Formula; Space group; Method; Bulk elastic modulus [GPa]
intermetallic Nb₃V; Cmcm; DFT (PBEsol); 183